DFT results

iron oxyhydroxide [R3m, no. 160] / r2SCAN+rVV10 / calculated band gap: 1.59 eV
ordered Hg$_{0.5}$Zn$_{0.5}$Cl$_{2}$ [I$\bar{4}$, no. 82] / DD-r2SCANH with spin-orbit coupling / calculated band gap: 5.20 eV
W$_{3}$P$_{2}$Se$_{6}$F$_{6}$ [P321, no. 150] / r2SCAN+rVV10 / calculated band gap: 1.73 eV
calcium tellurite [P2$_{1}$/c, no. 14] / r2SCAN+rVV10 / calculated band gap: 3.30 eV